{"formula": "SiO2 on pseudomorphic Si0.5Ge0.5(001) with the in-plane lattice constant of Si", "case": "Si dangling bond (backed by two Si and one Ge, a centre of the Pb family) near the interface, 0.9 Å into the Si0.5Ge0.5 from interface 1, total charge 0, reaction: Si• + NH3 → Si-NH2 + H", "xc": "HSE06", "remark": "one path at one site in one model; the bonds that change differ from those named; the released atom ends up bonded, not free; may include a change elsewhere in the stack; the products have a lower arrangement; not checked against measurements", "formation energy of the final state from the neutral dangling bond and gas-phase NH3 [eV]": 0.21}